Computed values

A complex of a zinc substitutional on aluminum and a zinc substitutional on aluminum in wurtzite AlN (charge +1, spin 3/2, about Cs symmetry, nucleus: N with 2 Al at 1.86 to 1.92 Å and 2 Zn at 1.99 Å, 3.27 Å from the atom with the most spin) was studied in HSE06, where its smallest-magnitude principal value of the ¹⁴N hyperfine tensor equals -0.35 MHz, its intermediate-magnitude principal value of the ¹⁴N hyperfine tensor equals -4.30 MHz, its ¹⁴N hyperfine A-tensor eigenvalue with the largest absolute value equals 19.5 MHz and its core spin-polarisation contribution to the ¹⁴N Fermi contact term equals -9.21 MHz. A complex of a manganese substitutional on gallium and a vacant gallium site in wurtzite GaN (P63mc) (charge +1, spin 2, about C1 symmetry, nucleus: N with 3 Ga at 1.93 Å, 3.89 Å from the atom with the most spin) was studied in HSE06 (remark: a state with opposed spins is lower; the ground state is unsure), where its smallest-magnitude principal value of the ¹⁴N hyperfine tensor equals -0.11 MHz, its intermediate-magnitude principal value of the ¹⁴N hyperfine tensor equals -0.27 MHz, its ¹⁴N hyperfine A-tensor eigenvalue with the largest absolute value equals 28.2 MHz and its core spin-polarisation contribution to the ¹⁴N Fermi contact term equals -9.64 MHz. A complex of a carbon substitutional on silicon and a titanium substitutional on silicon in β-Si3N4 (P63/m) (charge -3, spin 1/2, about C1 symmetry, nucleus: N with 2 Si at 1.67 Å and 1 Ti at 2.04 Å, 2.04 Å from the atom with the most spin) was studied in HSE06, where its smallest-magnitude principal value of the ¹⁴N hyperfine tensor equals -3.68 MHz, its intermediate-magnitude principal value of the ¹⁴N hyperfine tensor equals -4.19 MHz, its ¹⁴N hyperfine A-tensor eigenvalue with the largest absolute value equals -5.52 MHz and its core spin-polarisation contribution to the ¹⁴N Fermi contact term equals 0.36 MHz. Within HSE06, a complex of a bismuth substitutional and a nitrogen interstitial in c-Si (charge +1, spin 1/2, about Cs symmetry, nucleus: N with 3 Si at 1.73 to 1.76 Å, part of the defect, 1.73 Å from the atom with the most spin) (remark: sensitive to the k-mesh; rough, as it's sensitive to the k-mesh) is found to have a smallest-magnitude principal value of the ¹⁴N hyperfine tensor of 8.00 MHz, an intermediate-magnitude principal value of the ¹⁴N hyperfine tensor of 8.17 MHz, a ¹⁴N hyperfine A-tensor eigenvalue with the largest absolute value of 12.5 MHz and a core spin-polarisation contribution to the ¹⁴N Fermi contact term of -0.98 MHz. Within HSE06, a complex of a titanium substitutional on silicon and a nitrogen interstitial in 4H-SiC (4H polytype, charge +2, spin 1/2, on the quasi-cubic site of Si, about Cs symmetry, nucleus: N with 1 C at 1.26 Å, 1 Si at 1.83 Å and 1 Ti at 2.15 Å, part of the defect and with the most spin) is found to have a smallest-magnitude principal value of the ¹⁴N hyperfine tensor of -4.66 MHz, an intermediate-magnitude principal value of the ¹⁴N hyperfine tensor of -6.75 MHz, a ¹⁴N hyperfine A-tensor eigenvalue with the largest absolute value of 82.6 MHz and a core spin-polarisation contribution to the ¹⁴N Fermi contact term of -30.5 MHz. N on O's site next to N on O's site in InGaZnO4 (P2/m) (Ga and Zn ordered in rows, charge -1, spin 1/2, on the O site with 2 Ga and 2 Zn at a mean 2.03 Å and the O site with 2 Ga and 2 Zn at a mean 2.03 Å, about C1 symmetry, nucleus: N with 2 Ga at 1.86 to 1.87 Å and 2 Zn at 1.94 to 2.07 Å, part of the defect, 3.32 Å from the atom with the most spin) was studied in HSE06, where its smallest-magnitude principal value of the ¹⁴N hyperfine tensor equals 0.17 MHz, its intermediate-magnitude principal value of the ¹⁴N hyperfine tensor equals -0.59 MHz, its ¹⁴N hyperfine A-tensor eigenvalue with the largest absolute value equals -0.70 MHz and its core spin-polarisation contribution to the ¹⁴N Fermi contact term equals -0.19 MHz. A complex of a nitrogen substitutional on oxygen and a zinc substitutional on tin in rutile SnO2 (P42/mnm) (charge 0, spin 1/2, about C1 symmetry, nucleus: N with 1 O at 1.34 Å and 2 Sn at 2.16 to 2.17 Å, part of the defect and with the most spin) was studied in HSE06, where its smallest-magnitude principal value of the ¹⁴N hyperfine tensor equals -0.27 MHz, its intermediate-magnitude principal value of the ¹⁴N hyperfine tensor equals -3.70 MHz, its ¹⁴N hyperfine A-tensor eigenvalue with the largest absolute value equals 105 MHz and its core spin-polarisation contribution to the ¹⁴N Fermi contact term equals -36.5 MHz. Within HSE06, a complex of a carbon substitutional on nitrogen and a vacant nitrogen site in h-BN (P63/mmc) (at the measured lattice, charge +1, spin 1/2, about Cs symmetry, nucleus: N with 3 B at 1.41 to 1.49 Å, 2.5 Å from the atom with the most spin) is found to have a smallest-magnitude principal value of the ¹⁴N hyperfine tensor of -0.78 MHz, an intermediate-magnitude principal value of the ¹⁴N hyperfine tensor of -1.40 MHz, a ¹⁴N hyperfine A-tensor eigenvalue with the largest absolute value of 8.22 MHz and a core spin-polarisation contribution to the ¹⁴N Fermi contact term of -3.16 MHz. A complex of a nitrogen substitutional on oxygen and a silicon-on-hafnium antisite defect in zircon-type HfSiO4 (charge -2, spin 1/2, about C1 symmetry, nucleus: N with 2 Si at 1.65 to 1.68 Å and 1 Hf at 2.15 Å, part of the defect, 1.68 Å from the atom with the most spin) was studied in HSE06, where its smallest-magnitude principal value of the ¹⁴N hyperfine tensor equals 20.1 MHz, its intermediate-magnitude principal value of the ¹⁴N hyperfine tensor equals 20.4 MHz, its ¹⁴N hyperfine A-tensor eigenvalue with the largest absolute value equals 30.9 MHz and its core spin-polarisation contribution to the ¹⁴N Fermi contact term equals -2.96 MHz. Within HSE06, Li on Mg's site next to N on O's site in MgO (Fm-3m) (charge 0, spin 1, about C2v symmetry, nucleus: N with 5 Mg at 2.19 to 2.25 Å and 1 Li at 2.28 Å, part of the defect and with the most spin) is found to have a smallest-magnitude principal value of the ¹⁴N hyperfine tensor of -27.7 MHz, an intermediate-magnitude principal value of the ¹⁴N hyperfine tensor of 29.6 MHz, a ¹⁴N hyperfine A-tensor eigenvalue with the largest absolute value of 31.2 MHz and a core spin-polarisation contribution to the ¹⁴N Fermi contact term of -38.0 MHz. Within HSE06, a complex of a nitrogen-on-oxygen antisite defect and an oxygen-on-nitrogen antisite defect in sinoite (Si2N2O) (charge -1, spin 1/2, about C1 symmetry, nucleus: N with 3 Si at 1.73 to 1.74 Å, 2.69 Å from the atom with the most spin) (remark: this charge is never the stable one) is found to have a smallest-magnitude principal value of the ¹⁴N hyperfine tensor of 6.11 MHz, an intermediate-magnitude principal value of the ¹⁴N hyperfine tensor of 6.13 MHz, a ¹⁴N hyperfine A-tensor eigenvalue with the largest absolute value of 13.7 MHz and a core spin-polarisation contribution to the ¹⁴N Fermi contact term of -2.22 MHz.